Calculations on the reaction Cu(hfac)2* → Cu(CF3C(O)CC(CF3)O)(hfac)* + H* on Al/Cu-terminated θ-CuAl2(101) (hfac: hexafluoroacetylacetonate) with harmonic transition-state theory on optB88-vdW//rev-vdW-DF2 (remark: the same calculation in rev-vdW-DF2 missed its lab check on barriers; a bond is so stretched that an adsorbate may be little more than its pieces; the surface itself rearranges; the barrier may be far too high, as the path may not begin at the reactant's lowest pose; it probably has a faster way to split) yield a log10 of the forward rate constant in s⁻¹ at 200 °C of -1.9, a log10 of the forward rate constant in s⁻¹ at 300 °C of 0.6 and a log10 of the forward rate constant in s⁻¹ at 400 °C of 2.4. With PBEsol + Landauer transport, we obtain for the Si-doped Σ9 (114)[1-10] symmetric tilt grain boundary in fcc Ir (replacing Ir, 3.19 solute atoms per nm²) (remark: the same calculation in r2SCAN missed its lab check on pure metals' clean boundaries; a lower structure may exist; may not be converged) a change in specific resistance relative to the clean grain boundary of 0.071 fΩ m², a specific resistance of 0.614 fΩ m², a R̄ of 55.9 % and a specific Landauer conductance (per unit area) of 0.9103 ×10¹⁵ S/m². Calculations on a-SiO2 (low density) containing one interstitial La atom (charge state 0, averaged over the lowest-energy site in each cell) with r²SCAN (remark: not checked against measurements; the glass is a bond-switching model) yield an incorporation energy with respect to bulk La of 0.35 eV and a solution energy relative to a free lanthanum atom of -3.58 eV. With r²SCAN, we obtain for Mg on Si's site next to interstitial F in 4H-SiC (P63mc) (4H polytype, charge +1, C1 but nearly Cs symmetry, local vibrational mode: the 3rd highest of 5, mostly of atoms other than the defect's F and Mg, in a phonon gap) (remark: the ground state's spin is unsure) a mode KE fraction on one C (2.23 Å from defect Mg) of 0.41, a mode KE fraction on one C (2.02 Å from defect Mg) of 0.29, a mode KE fraction on one Si (2.54 Å from defect Mg) of 0.06, a fractional contribution of the defect's magnesium atom to the kinetic energy of the mode of 0.04, a mode KE fraction on one Si (2.57 Å from defect Mg) of 0.02 and a mode KE fraction on one Si (2.58 Å from defect Mg) of 0.02. With rev-vdW-DF2, we obtain for an ordered monolayer of the alkyne C8H6 (R-C≡CH → RCC* + ½ H2, R = phenyl) on clean Co(0001) (areal density 3.17 nm⁻², 1-molecule supercell) (remark: this kind of calculation missed its lab check; such changes were mostly too negative) a work function change upon coating of -1.21 eV. With r²SCAN, we obtain for crystalline GaAlAs2 (P-4m2) with 6.8×10²⁰ cm⁻³ of Cd impurities at 6.25% Al-site occupancy (periodically doped ordered alloy, neutral dopants in the -42m-symmetric configuration, cell held at the pristine r2SCAN size and shape) (remark: not checked against measurements) a ⟨d_NN⟩ around Cd of 2.581 angstrom, a Cd displacement from the substitutional site of 0.00 angstrom and a mean NN distance d_NN of the replaced atom (undoped host) of 2.454 angstrom. Calculations on the reaction Y-O-H* + SiMe3(NMe2) → Y-O-SiMe3* + HNMe2 (next cycle's ligand exchange; following O-H* + YCp3 → O-Y(C5H5)2* + CpH and then O-Y(C5H5)2* + H2O → O-Y(C5H5)(OH)* + CpH and then O-Y(C5H5)(OH)* + H2O → O-Y(OH)2* + CpH; the grafted Y is bonded to three O and one OH of the surface) on OH-terminated α-cristobalite SiO2(101) with 4.9 OH nm⁻² as single silanols (lateral cell size 1.63 nm²) with transition-state theory on HSE06-D3(BJ)//r2SCAN+rVV10 with a ωB97M-V cluster correction (remark: r2SCAN+rVV10 missed its lab check on barriers; a barrierless path may exist; a surface group had already gained or lost an atom, unlike in the equation; the reference surface relaxed to a lower form; the starting fragment isn't quite the equation's) yield a base-10 logarithm of the forward reaction rate constant (s⁻¹) from the adsorbed complex at 100 °C of -5.9, a base-10 logarithm of the forward reaction rate constant (s⁻¹) from the adsorbed complex at 200 °C of -2.2, a base-10 logarithm of the forward reaction rate constant (s⁻¹) from the adsorbed complex at 300 °C of 0.2 and a base-10 logarithm of the forward reaction rate constant (s⁻¹) from the adsorbed complex at 400 °C of 1.9. Calculations on atomic Cl adsorbed on Al/Co-terminated CoAl(110) precovered with 5.5 C2H5 per nm² (0.91 nm² cell) with rev-vdW-DF2 (remark: this method missed its lab check on clean surfaces; the layer rearranges into a higher form than its reference, and a lower one may exist; the search may have missed a lower arrangement of the layer) yield a chemisorption or physisorption energy (negative if bound) of -3.42 eV and a ΔE_ads relative to the clean surface (positive = weaker adsorption) of 0.40 eV.